{"formula": "tetragonal Hf-Pd-In compound HfPd6In", "sg": "P4/mmm, tetragonal", "xc": "r2SCAN+SOC", "average DOS within approximately ±0.4 eV of the Fermi level [states/eV per atom]": 0.385}
{"formula": "Ca3Ag2Zn", "sg": "Cmmm", "xc": "SG4", "average DOS within approximately ±0.4 eV of the Fermi level [states/eV per atom]": 0.715}
{"formula": "trigonal Nb2W2CN3", "sg": "P3m1, trigonal", "xc": "SCAN+rVV10", "average DOS within approximately ±0.4 eV of the Fermi level [states/eV per atom]": 0.254}
{"formula": "Ca2Mg10AlIn2Ga", "sg": "C2", "xc": "DFT-LDA", "remark": "doubtful", "average DOS within approximately ±0.4 eV of the Fermi level [states/eV per atom]": 0.345}
{"formula": "monoclinic Ni-Ga compound Ni5Ga6", "sg": "C2/m, monoclinic", "case": "V(Ni)^{0} (site 2 of 3), 33-atom supercell", "xc": "r2SCAN+rVV10", "average DOS within approximately ±0.4 eV of the Fermi level [states/eV per atom]": 0.397}
{"formula": "orthorhombic LaBiRu2O6 (lanthanum bismuth ruthenium oxide)", "sg": "Imm2, orthorhombic", "xc": "r2SCAN+D3(BJ)", "average DOS within approximately ±0.4 eV of the Fermi level [states/eV per atom]": 0.467, "spin polarization near the Fermi level [%]": -76.50, "largest atomic spin magnetic moment [μ_B]": 0.673}
{"formula": "rhombohedral Sr-Pd-Al compound Sr2PdAl", "sg": "R3m, rhombohedral", "xc": "HSE06 hybrid DFT", "average DOS within approximately ±0.4 eV of the Fermi level [states/eV per atom]": 0.748}
{"formula": "1T-HfTe2", "sg": "P-3m1", "case": "Mg substituting for Hf, 25% Mg", "xc": "LDA (VWN)", "average DOS within approximately ±0.4 eV of the Fermi level [states/eV per atom]": 0.476}